crystal  space group  system  method  remark  result
3C-SiC  F-43m  Al on Si's site, charge -1, no free-carrier scattering, 1e20 defects/cm³  r²SCAN + T-matrix and Boltzmann transport  this method missed its lab check on dopants that give free carriers  κ_lat at room temperature with the defects modeled as pure mass disorder 504 W/(m·K)
wurtzite AlN  P63mc  Co on Al's site, neutral, 4 unpaired electrons, 1e20 defects/cm³, averaged over directions  r²SCAN + T-matrix and Boltzmann transport  this method missed its lab check; leaves out scattering by the defect's spin or reorientation  κ_lat at room temperature with the defects modeled as pure mass disorder 219 W/(m·K); phonon thermal conductivity at room temperature with defect-induced force-constant changes but no mass difference 252 W/(m·K)
cubic diamond (carbon)  -  substitutional indium dopant, charge state +1, 2 unpaired electrons, free-carrier scattering neglected, defect concentration 1 × 10²⁰ cm⁻³  PBEsol (partly with r²SCAN force constants) + T-matrix and Boltzmann transport  the same calculation in r2SCAN missed its lab check on dopants that give free carriers; leaves out scattering by the defect's spin or reorientation; rough, as its spin state depends on the k-points  κ_lat at room temperature with the defects modeled as pure mass disorder 532 W/(m·K); phonon thermal conductivity at room temperature with defect-induced force-constant changes but no mass difference 485 W/(m·K)
germanium (Ge)  -  substitutional hydrogen dopant, q = -3, H displaced from the lattice site on relaxation, similar to a vacancy–interstitial complex, without phonon–carrier scattering  HSE06 (partly with r²SCAN force constants) + T-matrix and Boltzmann transport  the same calculation in r2SCAN missed its lab check on dopants that give free carriers; rough, as it's largely extrapolated to long waves; rough, as its electronic state depends on the k-points; rough, as an atom is too loosely held to be harmonic  κph (T = 300 K, n_def = 1 × 10²¹ cm⁻³) 8.00 W/(m·K)
cubic aluminum monophosphide  -  beryllium-for-aluminum substitution, [defect] = 1×10²⁰ cm⁻³, q = -1, ignoring scattering from mobile carriers  r²SCAN + T-matrix and Boltzmann transport  this method missed its lab check on dopants that give free carriers; the defect's scattering is probably a little low  κL (300 K, boundary MFP 20 nm) 12.7 W/(m·K); κL (300 K, boundary MFP 100 nm) 29.6 W/(m·K); κL (300 K, boundary MFP 1000 nm) 57.3 W/(m·K)
bixbyite indium sesquioxide  -  gold-for-indium substitution, In site with S₆ symmetry, charge state +2, free-carrier scattering neglected, defect concentration 1 × 10²⁰ cm⁻³  HSE06 (partly with r²SCAN force constants) + T-matrix and Boltzmann transport  the same calculation in r2SCAN missed its lab check on dopants that give free carriers; the defect's scattering is probably a little low  κL (300 K, boundary MFP 20 nm) 3.54 W/(m·K); κL (300 K, boundary MFP 100 nm) 5.73 W/(m·K); κL (300 K, boundary MFP 1000 nm) 9.42 W/(m·K)
corundum-type gallia  -  iron at an interstitial site, charge state +2, 4 unpaired electrons, free-carrier scattering neglected, defect concentration 1 × 10²⁰ cm⁻³  HSE06 (partly with r²SCAN force constants) + T-matrix and Boltzmann transport  the same calculation in r2SCAN missed its lab check on dopants that give free carriers; the defect's scattering is probably a little low; leaves out scattering by the defect's spin or reorientation  κ_lat perpendicular to c at room temperature 11.0 W/(m·K); c-axis lattice thermal conductivity κL at room temperature 12.4 W/(m·K)
elemental silicon (Si)  -  substitutional iodine dopant, [defect] = 1×10²⁰ cm⁻³, q = +1, ignoring scattering from mobile carriers  PBEsol (partly with r²SCAN force constants) + T-matrix and Boltzmann transport  the same calculation in r2SCAN missed its lab check on dopants that give free carriers; rough, as its electronic state depends on the k-points  κL (300 K, boundary MFP 20 nm) 10.9 W/(m·K); κL (300 K, boundary MFP 100 nm) 18.3 W/(m·K); κL (300 K, boundary MFP 1000 nm) 25.2 W/(m·K)
α-Al2O3  R-3c  Ca on Al's site, charge -1, no free-carrier scattering, averaged over directions  HSE06 (partly with r²SCAN force constants) + T-matrix and Boltzmann transport  the same calculation in r2SCAN missed its lab check on dopants that give free carriers; the defect's scattering is probably a little low  lattice thermal conductivity at room temperature for a defect concentration of 1 × 10¹⁷ cm⁻³ 37.3 W/(m·K); lattice component of the thermal conductivity at room temperature with 1 × 10¹⁸ defects per cm³ 37.2 W/(m·K); phonon thermal conductivity at room temperature and a defect density of 1 × 10¹⁹ cm⁻³ 36.2 W/(m·K); κ_latt(300 K) at a defect concentration of 1×10²⁰ cm⁻³ 30.3 W/(m·K); κph (T = 300 K, n_def = 1 × 10²¹ cm⁻³) 17.5 W/(m·K)
monoclinic hafnium dioxide  -  nitrogen-for-oxygen substitution, three-coordinate oxygen site, charge state -1, without electron-phonon scattering, orientationally averaged  PBEsol (partly with r²SCAN force constants) + T-matrix and Boltzmann transport  the same calculation in r2SCAN missed its lab check on dopants that give free carriers; the defect's scattering is probably a little low; the host's anharmonic force constants fit less well than usual  lattice thermal conductivity at room temperature for a defect concentration of 1 × 10¹⁷ cm⁻³ 13.1 W/(m·K); lattice component of the thermal conductivity at room temperature with 1 × 10¹⁸ defects per cm³ 13.1 W/(m·K); phonon thermal conductivity at room temperature and a defect density of 1 × 10¹⁹ cm⁻³ 13.1 W/(m·K); κ_latt(300 K) at a defect concentration of 1×10²⁰ cm⁻³ 12.8 W/(m·K); κph (T = 300 K, n_def = 1 × 10²¹ cm⁻³) 10.6 W/(m·K)
wurtzite beryllium monoxide  -  indium-for-beryllium substitution, +1 charge state, 1 × 10²⁰ defects per cm³, excluding scattering by free carriers, isotropic average  PBEsol (partly with r²SCAN force constants) + T-matrix and Boltzmann transport  the same calculation in r2SCAN missed its lab check on dopants that give free carriers; the defect's scattering is probably a little low; from a small supercell, whose images affect the defect strongly  phonon thermal conductivity at room temperature with defect-induced force-constant changes but no mass difference 196 W/(m·K)
gallium mononitride (GaN)  -  lithium-for-gallium substitution, -2 charge state, 1 × 10²⁰ defects per cm³, excluding scattering by free carriers, isotropic average  r²SCAN + T-matrix and Boltzmann transport  this method missed its lab check on dopants that give free carriers; the defect's scattering is probably a little low  phonon thermal conductivity at room temperature with defect-induced force-constant changes but no mass difference 129 W/(m·K)